Calculated properties

formula  symmetry  case  method  remark  result
W2Ge3  I4/mmm  -  DFT (PBE)  -  density of states within about 0.4 eV of the Fermi level 0.528 states/eV per atom
trigonal MoHfCN  P3m1  neutral vacant hafnium site, supercell of 36 atoms  DFT (PBE)  -  density of states within about 0.4 eV of the Fermi level 0.325 states/eV per atom
rhombohedral V3Nb3As2  R32  -  DFT (PBEsol)  -  density of states within about 0.4 eV of the Fermi level 0.663 states/eV per atom; energy of mixing from V3As and Nb3As in the Pm-3n structure 54.68 meV/atom
rhombohedral GeSb2Se2Te2  R-3m  -  DFT-LDA  -  density of states within about 0.4 eV of the Fermi level 0.318 states/eV per atom
rutile vanadium(IV) oxide  -  neutral hydrogen interstitial defect, supercell of 24 atoms  DFT (PBEsol)  -  density of states within about 0.4 eV of the Fermi level 0.480 states/eV per atom; spin polarisation near the Fermi level 68.69 %; net spin moment of the cell 8.926 μB; largest spin moment on one atom 0.871 μB
trigonal MoTaS3Se  P3m1  phosphorus replacing sulfur (site 3 of 3), 1 out of 12  PBE+D3(BJ)  -  density of states within about 0.4 eV of the Fermi level 0.371 states/eV per atom
monoclinic Al8C3SiGe2  Cm  -  DFT (PBE)  -  density of states within about 0.4 eV of the Fermi level 0.188 states/eV per atom
SrPd2As2  I4/mmm  -  DFT (r2SCAN)  -  density of states within about 0.4 eV of the Fermi level 0.403 states/eV per atom
trigonal SnTi2CN2  P3m1  neutral antisite tin on the titanium sublattice (next to 6 N), supercell of 24 atoms  DFT (PBEsol)  -  density of states within about 0.4 eV of the Fermi level 0.285 states/eV per atom
hexagonal CuCaP  P63/mmc  neutral interstitial phosphorus, supercell of 24 atoms  DFT-LDA  -  density of states within about 0.4 eV of the Fermi level 0.271 states/eV per atom
rhombohedral VTi4CN4  R3m  oxygen replacing nitrogen (site 3 of 4), 8.33% O doping  DFT (PBEsol)  -  density of states within about 0.4 eV of the Fermi level 0.481 states/eV per atom; spin polarisation near the Fermi level 8.26 %; net spin moment of the cell 1.674 μB; largest spin moment on one atom 0.584 μB
orthorhombic Mo5Ti2  Fmmm  tantalum replacing molybdenum (next to 6 Mo and 2 Ti), 20% Ta doping  DFT (PBEsol)  -  density of states within about 0.4 eV of the Fermi level 0.954 states/eV per atom
rhombohedral Pd4Fe  R-3m  chromium replacing iron, 25% Cr doping  DFT (PBE)  -  density of states within about 0.4 eV of the Fermi level 1.285 states/eV per atom; spin polarisation near the Fermi level -3.44 %; net spin moment of the cell 13.26 μB; largest spin moment on one atom 3.029 μB
millerite (nickel monosulfide)  -  -  DFT (r2SCAN)  -  density of states within about 0.4 eV of the Fermi level 0.502 states/eV per atom
Ag3Cu2In  P-6m2  neutral Cu-on-In antisite, 24-atom cell  DFT (PBE)  -  density of states within about 0.4 eV of the Fermi level 0.298 states/eV per atom
orthorhombic SnAlCuO4  Imma  nitrogen replacing oxygen (2-fold site), 12.5% N doping  DFT-LDA  -  density of states within about 0.4 eV of the Fermi level 0.289 states/eV per atom; net spin moment of the cell 0.000 μB; largest spin moment on one atom 0.000 μB
tetragonal SnCd6Sb  P4/mmm  lead replacing cadmium (next to 8 Cd and 2 Sb), 4.17% Pb doping  DFT (PBEsol)  -  density of states within about 0.4 eV of the Fermi level 0.335 states/eV per atom
Sn2GePb  C2  -  DFT (PBE)  -  density of states within about 0.4 eV of the Fermi level 0.200 states/eV per atom
Ni3Cu3Sn2  Pmm2  Pt substituting for Cu (site 2 of 2), 1 in 12  DFT (PBE)  -  density of states within about 0.4 eV of the Fermi level 0.533 states/eV per atom
hcp Co  P63/mmc  Au substituting for Co, 2.78% Au  DFT (PBEsol)  -  density of states within about 0.4 eV of the Fermi level 0.957 states/eV per atom; spin polarisation near the Fermi level -53.98 %; net spin moment of the cell 56 μB; largest spin moment on one atom 1.622 μB
SrPdZnSi2  I-4m2  -  revPBE  -  density of states within about 0.4 eV of the Fermi level 0.328 states/eV per atom
hexagonal Os2Sc  P63/mmc  zirconium replacing scandium, 8.33% Zr doping  DFT (PBE)  -  density of states within about 0.4 eV of the Fermi level 0.934 states/eV per atom
hexagonal CuNi  P-6m2  -  DFT (PBE)  doubtful  density of states within about 0.4 eV of the Fermi level 1.074 states/eV per atom
trigonal Hf2Se3Te  P-3m1  nitrogen replacing selenium (site 1 of 3), 16.7% N doping  PBE+D3(BJ)  -  density of states within about 0.4 eV of the Fermi level 0.392 states/eV per atom
WSTe  P3m1  -  DFT (PBE)  -  density of states within about 0.4 eV of the Fermi level 0.059 states/eV per atom
trigonal WNbS3Te  P3m1  neutral vacant tungsten site, supercell of 24 atoms  DFT-LDA  -  density of states within about 0.4 eV of the Fermi level 0.818 states/eV per atom
rhombohedral AlGaNAs  R3m  neutral antisite aluminum on the gallium sublattice, supercell of 28 atoms  DFT (PBE)  -  density of states within about 0.4 eV of the Fermi level 0.155 states/eV per atom
rhombohedral HfTi3CN3  R3m  biaxially strained by +4.5% in the (0001) plane  DFT (r2SCAN)  -  density of states within about 0.4 eV of the Fermi level 0.362 states/eV per atom
trigonal Mo2W  P-3m1  tantalum replacing tungsten, 1 out of 9  DFT (r2SCAN)  -  density of states within about 0.4 eV of the Fermi level 0.505 states/eV per atom
cubic AuTa5S  F-43m  neutral interstitial sulfur, supercell of 28 atoms  DFT (PBE)  -  density of states within about 0.4 eV of the Fermi level 0.582 states/eV per atom
hexagonal CuSrSb  P63/mmc  tin replacing antimony, 1 out of 8  DFT (r2SCAN)  -  density of states within about 0.4 eV of the Fermi level 0.157 states/eV per atom
WTi5C6  P-1  Cl substituting for C (next to 4 Ti and 2 W), 1 in 18  DFT (PBE)  -  density of states within about 0.4 eV of the Fermi level 0.266 states/eV per atom